According to GGA-PBEsol, Au diffusing interstitially in 2H-aluminum nitride (path: the lowest for long-range travel within one plane, charge -1) (remark: a rival form or path lies close; not checked against measurements) has a migration volume (positive if pressure raises the barrier) of 2.9 Å3, a dE_m/dε for in-plane biaxial strain, (001) plane (ε > 0 in tension) of -52 meV/%, a (∂Em/∂ε)_min over orientations, uniaxial stress along [100], tension positive of -37 meV/% and a largest (most positive) strain coefficient of the migration energy among orientations, under uniaxial tension along [100] of 13 meV/%.

According to GGA-PBEsol, La migration by the vacancy mechanism in wurtzite GaN (P63mc) (path: the lowest for long-range travel within one plane, on Ga's site, paired with a vacancy of Ga, charge -3) (remark: a rival form or path lies close; not checked against measurements) has a migration volume (positive if pressure raises the barrier) of 2.3 Å3, a dE_m/dε for in-plane biaxial strain, (001) plane (ε > 0 in tension) of -88 meV/%, a (∂Em/∂ε)_min over orientations, uniaxial stress along [100], tension positive of -73 meV/% and a largest (most positive) strain coefficient of the migration energy among orientations, under uniaxial tension along [100] of -7 meV/%.